Computed values

RPBE//rev-vdW-DF2 gives Rh(CF3C(O)CC(CF3)O)/Rh(111) (remark: the same calculation in rev-vdW-DF2 missed its lab check) a ΔE_form, energy zero set by solid Rh and H2O, CH4, HF and H2 gases of 13.45 eV. DD-PBE0 predicts that O_i defect in amorphous In-Zn oxide, cation ratio In:Zn = 2:1 (Fermi level at the CBM, chemical potential set by ½O2, site forming a peroxide-type O–O dimer in the 0 charge state, one atom with bond lengths of 2.08 Å to Zn and 2.18 and 2.44 Å to In, the other 2.26 and 2.27 Å to In) (remark: a learned potential made the glass; not checked against measurements, and a related check on crystals missed; a single hole may be bound too weakly; one site in one model; includes a lasting rearrangement of the glass) has a formation energy in charge state -1 of 0.59 eV.